First-principles data

[r2SCAN] ordered In0.75Al0.25P (P-4m2): bulk modulus = 74 GPa
[r2SCAN+rVV10] potassium thallium selenide (KTl3Se2) (C2/m): bulk modulus = 20 GPa